{"compound": "reaction Mo(CH2CHCH2)Cp(CO)2* → MoCp(CO)2* + CH2CHCH2* on Mo(110) precovered with 11.4 H per nm²", "system": "1.75 nm² cell", "method": "optB88-vdW//rev-vdW-DF2", "remark": "the same calculation in rev-vdW-DF2 missed its lab check on clean surfaces' barriers; the path may rise further; only an estimate, as no saddle converged", "apparent activation energy relative to the gas-phase reactant [eV]": -2.79}
{"compound": "intermediate in the gas-phase ligand metathesis SnCl2 + Al(CH3)3 → Sn(CH3)Cl + Al(CH3)2Cl", "system": "singlet, with both the old and the new bonds", "method": "PW6B95-D3(BJ)//ωB97X-D3(BJ)", "remark": "not checked against measurements", "enthalpy relative to the separated reactants at 298 K [kJ mol⁻¹]": -86.4}
{"compound": "beta-silicon nitride", "system": "silver substituting for silicon (Ag_Si), net spin 4 μB at charge +1 and 3 μB at charge 0", "method": "r2SCAN", "remark": "the spin is unsure; one charge would lose its carrier to a band; such energies were too low in their lab check", "vertical optical emission energy, conduction band to defect, charge +1 before capture [eV]": 4.88, "vertical optical transition energy for hole ionization at q = +1 [eV]": 0.11}
{"compound": "4H-silicon carbide", "system": "cobalt in an interstitial position (Co_i), 4H polytype, charge +1, spin 1, about C3v symmetry, nucleus: C with 4 Si at 1.87 to 1.98 Å and 1 Co at 2.12 Å, 2.12 Å from the atom with the most spin, mean of 3 alike", "method": "r2SCAN on HSE06 geometries", "Voronoi atomic spin population ρ [electrons]": 0.017}
{"compound": "amorphous Ga-Zn oxide (Ga:Zn = 5:1)", "system": "O atom (bonded to 3 Ga; 3.26 Å from the defect) at interstitial H (charge -1; as a hydroxyl; nearest metals Ga at 2.5 Å, Ga at 2.6 Å, Ga at 2.6 Å, Ga at 2.7 Å and Ga at 2.8 Å)", "method": "r2SCAN", "remark": "not checked against measurements; a learned potential made the glass; metals trap two of the electrons, and in HSE06 such forms are almost never as stable as charge +1; without the cell's charged background, about 0.2 eV higher per unit of positive charge; with the core hole its sign may differ", "O 1s BE shift (initial state only) vs. mean O BE of the defect-free film [eV]": -0.02, "initial-state O 1s core-level shift (CLS) from the same atom's binding energy in the pristine structure [eV]": -0.12}
{"compound": "bare TiN(100) slab", "system": "reaction RuCp2 → C10H9Ru* + H* (by C-H scission, on the surface's metal atoms; RuCp2 = bis(cyclopentadienyl)ruthenium) at a full inhibitor layer of bis(dimethylamino)dimethylsilane (bound by SiMe2(NMe2)2 → SiC4H12N* + C2H6N*; 1.1 per nm²), less one molecule per cell,, 1.78 nm² cell", "method": "optB88-vdW//r2SCAN+rVV10", "remark": "not checked against measurements; other bonds change too", "energy change of reaction from isolated reactants to adsorbed products [eV]": -0.13}
{"compound": "an adatom of W on free-standing monolayer 2H-MoSe2", "method": "r2SCAN+rVV10 with spin–orbit coupling", "remark": "the same atoms are lower as another defect; such values missed their lab check", "(1-/0) defect level above the top of the valence band [eV]": 1.24, "(1-/0) defect level below the bottom of the conduction band [eV]": 0.22, "defect level ε(0/-1) with respect to the vacuum level [eV]": -4.24}
{"compound": "In2O3 in the amorphous phase", "system": "In atom (neighbours O at 2.12, 2.14, 2.15, 2.18 and 2.18 Å; nearest metal In at 3.18 Å; 2.69 Å from the defect) at interstitial H (charge +1; as a hydroxyl; nearest metals In at 2.7 Å, In at 2.7 Å, In at 2.8 Å, In at 3.1 Å and In at 3.3 Å)", "method": "r2SCAN ΔSCF", "remark": "not checked against measurements; a learned potential made the glass; includes a lasting rearrangement of the glass; without the cell's charged background, about 0.2 eV higher per unit of positive charge", "In 3d XPS binding energy shift vs. the mean over In atoms in the defect-free film [eV]": 0.60}
{"compound": "SiMe3Cl adsorbed on bare C54-TiSi2(001)", "system": "coverage 0.64 per nm², reacted: split into SiC3H9 (on Si and Ti) and Cl (on Ti), 1 Si-Cl bond opened", "method": "r2SCAN+rVV10", "remark": "not checked against measurements; the thin slab distorts; the surface is metastable, as it has a lower form; other products may be lower", "adsorption energy with surface reaction, referenced to the gas-phase molecule (exothermic negative) [eV]": -1.80}
{"compound": "reaction Ni(dmap)2(g) + 2/3 Si3H8(g) → NiSi2(s) + 2 CH3N(CH3)CH2C(CH3)O(g) + 11/3 H2(g)", "system": "dmap: 1-dimethylamino-2-propoxide", "method": "rev-vdW-DF2", "remark": "this method missed its lab check, putting depositions too far uphill", "ΔE_elec of reaction [eV]": -0.52, "reaction free energy at 200 °C with each gas at 1 bar [eV]": -3.72, "reaction free energy at 300 °C with each gas at 1 bar [eV]": -4.30, "reaction free energy at 400 °C with each gas at 1 bar [eV]": -4.88}
{"compound": "octafluorocyclobutane adsorbed on bare rutile TiO2(110)", "system": "coverage 0.87 per nm², intact", "method": "r2SCAN+rVV10", "shortest F-Ti bond length between adsorbate and surface [Å]": 2.50, "largest C-F bond length change upon adsorption [Å]": 0.023}
{"compound": "an isolated pair of neutral S and Cl atoms", "system": "lowest electronic state found", "method": "scalar-relativistic r2SCAN", "energy of the next electron configuration found above the lowest at 0.15 Å separation [eV]": 0.08, "energy of the next electron configuration found above the lowest at 0.2 Å separation [eV]": 0.53, "energy of the next electron configuration found above the lowest at 0.25 Å separation [eV]": 0.49, "energy of the next electron configuration found above the lowest at 0.3 Å separation [eV]": 0.49, "energy of the next electron configuration found above the lowest at 0.7 Å separation [eV]": 0.16, "energy of the next electron configuration found above the lowest at 0.8 Å separation [eV]": 0.84}
{"compound": "the gas-phase dissociation BeMe2 → BeMe + CH3", "method": "B2GP-PLYP-D3(BJ)//ωB97X-D3(BJ)", "remark": "not checked against measurements", "dissociation energy at 0 K [eV]": 3.88}
{"compound": "In-Ga-Zn oxide (amorphous, 1:2:1 metal atomic ratio)", "system": "Ga atom (bonded to 4 O; 3.68 Å from the defect) at interstitial H (charge +1; as a hydroxyl; nearest metals Zn at 2.4 Å, Zn at 2.5 Å, Zn at 2.7 Å, Ga at 3.1 Å and Ga at 3.1 Å)", "method": "r2SCAN", "remark": "not checked against measurements; a learned potential made the glass; without the cell's charged background, about 0.2 eV higher per unit of positive charge; with the core hole its sign may differ", "Ga 1s BE shift (initial state only) vs. mean Ga BE of the defect-free film [eV]": 0.12, "initial-state Ga 1s core-level shift (CLS) from the same atom's binding energy in the pristine structure [eV]": 0.02}
{"compound": "splitting of chemisorbed Ta(CH3)Cl2 into adsorbed Ta(CH3)Cl and a chlorine adatom on Si-terminated TaSi2(10-12)", "method": "harmonic transition-state theory on r2SCAN+rVV10//rev-vdW-DF2", "remark": "the same calculation in rev-vdW-DF2 missed its lab check on barriers; the surface itself rearranges", "log10(k_f/s⁻¹) at 200 °C": 6.4, "log10(k_f/s⁻¹) at 300 °C": 7.6, "log10(k_f/s⁻¹) at 400 °C": 8.4}
{"compound": "gas-phase DEA reaction AsH2Cl + e⁻ → AsH2⁻ + Cl", "method": "B2GP-PLYP-D3(BJ)//ωB97X-D3(BJ)", "remark": "not checked against measurements", "thermochemical onset at 0 K [eV]": 1.94}
{"compound": "the reaction PH2* → PH* + H* on Rh(111)", "method": "optB88-vdW//rev-vdW-DF2", "remark": "not checked against measurements", "energy of reaction with all species adsorbed separately [eV]": -0.60}
{"compound": "amorphous Ta2O5 with 4.7 OH per nm²", "system": "bis(ethylcyclopentadienyl)ruthenium adsorbed on a full inhibitor layer of (dimethylamino)trimethylsilane (bound by SiMe3(NMe2) + H* → SiC3H9* + C2H7N; 3.9 per nm²), 1.27 nm² cell, gas at 10 Pa", "method": "transition-state theory on ωB97M-V//r2SCAN+rVV10", "remark": "not checked against measurements; crowded by its periodic images; one patch of a glass that a learned potential made; the slab has a lower form; with estimated vibrations", "log10 of the equilibrium fractional coverage of the molecular (non-dissociated) precursor state at 250 °C, ignoring its reactions": -6.4}
{"compound": "zirconium trialuminide", "space_group": "I4/mmm", "system": "hop of a host Al atom into an adjacent Al vacancy, 2.95 Å jump with fractional vector 0, -0.5, -0.13, from the 4c Al site to the 4e Al site, D023 structure", "method": "PBEsol", "remark": "not checked against measurements", "migration barrier [eV]": 1.17, "reverse migration barrier [eV]": 1.07}
{"compound": "wurtzite GaN with Zn on 12.5% of the cation sites and Si on 12.5% of the cation sites", "system": "stress-free, one quasi-random Ga36Zn6Si6N48 cell, uniform polarization reversal through the layered hexagonal structure", "method": "HSE06 on r2SCAN+rVV10 geometries", "calculated band gap (at the transition state) [eV]": 2.4}
{"compound": "isolated neutral Y–Te diatomic system", "system": "lowest electronic state found", "method": "scalar-relativistic r2SCAN", "energy of the next electron configuration found above the lowest at 0.35 Å separation [eV]": 0.61, "energy of the next electron configuration found above the lowest at 0.4 Å separation [eV]": 0.06, "energy of the next electron configuration found above the lowest at 0.45 Å separation [eV]": 0.46, "energy of the next electron configuration found above the lowest at 0.5 Å separation [eV]": 0.77, "energy of the next electron configuration found above the lowest at 1.1 Å separation [eV]": 0.27, "energy of the next electron configuration found above the lowest at 1.2 Å separation [eV]": 0.58}
{"compound": "unsupported (110) nanosheet comprising 7 cationic layers of orthorhombic Pca21-Hf0.5Zr0.5O2", "system": "polar axis c, Hf and Zr in alternate planes, bare", "method": "PBEsol on r2SCAN+rVV10 geometries", "remark": "not checked against measurements", "specific surface energy (mean of both faces) [J/m²]": 1.7, "energy above the bulk monoclinic (P21/c) polymorph [meV per cation]": 612.3, "relative energy of the parent bulk polymorph, referenced to bulk monoclinic P21/c [meV per cation]": 55.8, "absolute value of the vacuum-level discontinuity across the film [eV]": 0.14}
{"compound": "the gas-phase reaction Si(OMe)3(Me-amd) → Si(OMe)3 + Me-amd", "system": "Me-amd: N,N'-dimethylacetamidinato", "method": "a collision-limit estimate on ωB97M-V//PBE0-D3(BJ)", "remark": "not checked against measurements", "upper bound on log10(k∞/s⁻¹) at 200 °C": -27.8, "upper bound on log10(k∞/s⁻¹) at 300 °C": -19.4, "upper bound on log10(k∞/s⁻¹) at 400 °C": -13.4}
{"compound": "cleavage of the Ge–Si bond by HF in water for the GeHF2-SiH3 cluster model of SiGe", "system": "3 further explicit waters, etchant at 1 mol/L, direct path with no adduct", "method": "LC-ωPBE-D3(BJ)/SMD//B3LYP-D4", "remark": "this method missed its lab check; the change with temperature is unreliable; ωB97M-V's barriers for Ge and SiGe are far above those from measured etch rates", "log10 k (Eyring, per bond, k in s⁻¹, 80 °C, 1 M etchant)": -16.3}